{"compound": "TiPdSi", "space_group": "P-6m2", "system": "on the lattice of ScPdSi", "method": "HSE06", "theoretical bandgap [eV]": 0.00}
{"compound": "CuLaMgP2", "space_group": "P3m1, #156", "system": "(11-20) biaxial strain, ε = -2.4%", "method": "HSE06", "theoretical bandgap [eV]": 1.10}
{"compound": "Au2YMg", "space_group": "P4/mmm, #123", "method": "LDA", "theoretical bandgap [eV]": 0.00}
{"compound": "SnSrK2Te4", "space_group": "I-42m, #121", "system": "uniaxial strain ε = +0.75% along [100]", "method": "HISS+SOC", "theoretical bandgap [eV]": 1.88}
{"compound": "Al2InScN4", "space_group": "C2/m, #12", "system": "(100) biaxial strain, ε = +0.8%", "method": "GW (G0W0@r2SCAN)", "theoretical bandgap [eV]": 3.29}
{"compound": "Ga2Ti6C", "space_group": "P4/mmm, #123", "system": "uniaxial strain ∥ [001]: +2%, transverse dimensions constant", "method": "LDA (VWN)", "theoretical bandgap [eV]": 0.00}
{"compound": "InZnIrZr", "space_group": "F-43m, #216", "method": "WC", "theoretical bandgap [eV]": 0.00}
{"compound": "Cs3BS2O", "space_group": "Pm", "method": "r2SCAN+D3(BJ)", "theoretical bandgap [eV]": 1.98}
{"compound": "Sc2AsS", "space_group": "P63/mmc, #194", "method": "AM05", "theoretical bandgap [eV]": 0.00}
{"compound": "Pd2CoCr", "space_group": "P4/mmm, #123", "method": "HSE06", "remark": "doubtful: it relaxed to a cell whose proportions differ from the given one's by over 8%", "theoretical bandgap [eV]": 0.00}
{"compound": "orthorhombic caesium lead bromide", "system": "uniaxial strain ε = -0.8% along [001]", "method": "HSE06", "theoretical bandgap [eV]": 3.73}
{"compound": "MgPb2Sn2S5", "space_group": "R3m", "method": "optB86b-vdW", "theoretical bandgap [eV]": 0.00}
{"compound": "In2ScLaO6", "space_group": "R-3, #148", "method": "r2SCAN+rVV10", "theoretical bandgap [eV]": 3.34}
{"compound": "Al3BN2P2", "space_group": "P-4m2, #115", "method": "PBE0-1/3", "theoretical bandgap [eV]": 2.36}
{"compound": "W2NbC2Si", "space_group": "Amm2", "method": "HSEsol+SOC", "theoretical bandgap [eV]": 0.00}
{"compound": "AlAgZr", "space_group": "P-6m2, #187", "system": "uniaxial strain ε = -1.5% along [0001]", "method": "HSE06", "theoretical bandgap [eV]": 0.00}